DFT results

- TaZr2C3 [I4/mmm]: revTPSS (remark: doubtful: it includes the strain energy of another functional's geometry) formation energy -0.95 eV per atom
- kappa-AlCo3C [Pm-3m]: DFT-PBEsol (remark: doubtful: it includes the strain energy of another functional's geometry) formation energy -0.26 eV per atom